First-principles data

MgIn2As2, (10-10) slab, ≈10-Å-thick layer, indices in the ordered crystal's lattice basis; PBEsol; cell length a 4.057 Å; cell parameter along the b axis 17.20 Å; average nearest-neighbor distance ⟨dNN⟩ 2.694 Å; vertical distance between the top and bottom atoms 10.72 Å
RbLi2BrCl2 (Immm, orthorhombic); HSE06; cell length a 4.237 Å; cell parameter along the b axis 5.403 Å; length of lattice vector c 13.02 Å; ρ_calc 2.787 g cm⁻³; average nearest-neighbor distance ⟨dNN⟩ 2.614 Å; average nearest-neighbor distance around Cl (CN = 2) 2.416 Å
Pb8S6SeTe (P2/m, monoclinic), Sn dopant on a Pb site (site 3 of 4), 1-in-16 replacement; r2SCAN; cell length a 7.432 Å; cell parameter along the b axis 4.286 Å; length of lattice vector c 14.22 Å; mean dopant–neighbour distance over the 6 closest atoms 2.960 Å; volume change per atom -0.114 %
La3Y2Au3 (Immm, orthorhombic); r2SCAN; cell length a 3.765 Å; cell parameter along the b axis 5.401 Å; length of lattice vector c 22.29 Å; ρ_calc 8.686 g cm⁻³; average nearest-neighbor distance ⟨dNN⟩ 3.098 Å; minimum interatomic distance 2.965 Å